First-principles data

Crystal	Space group	Theory	Complexity factor of the holes in HSE06	Hole mass in HSE06, in the lightest direction [mₑ]	Hole mass in HSE06, in the heaviest direction [mₑ]	Least vertical distance from the holes' band to the next, near its edge, in HSE06 [eV]	Assured complexity factor of the holes in HSE06	Assured density-of-states mass of the holes in HSE06 [mₑ]
Ge2TeSe	R-3m	DFT-HSE06	5.1	0.04	0.05	1.32	1.5	0.06